Computed values

Task: estimate the DFT-r2SCAN result for a substitutional chlorine impurity (Cl_O) in low-density (4.75 g cm⁻³) amorphous InGaZnO4 (O site with Ga–O = 1.82 Å and In–O = 2.06, 2.11 Å before defect formation) (remark: a learned potential made the glass; not checked against measurements; one site in one model; the ion has left its site, so it's more like an interstitial near a neutral vacancy; a lower form of another sort isn't counted).
Answer: E_CBM - E(+/-) -0.08 eV